First-principles data

[DFT-HSE06] monoclinic Ag1 Cs2 H3 in C2/c: calculated minimum vertical gap between the valence and conduction bands = 3.09 eV, calculated electronic band gap Eg with SOC included = 2.84 eV